1. Fe at the Σ3 (112)[1-10] symmetric tilt grain boundary in bcc Mo, one solute atom per 0.73 nm²: GGA-PBEsol (remark: the same calculation in r2SCAN missed its lab check) segregation energy at the most stable site, relative to a substitutional site in bulk Mo (negative = favorable segregation) -0.21 eV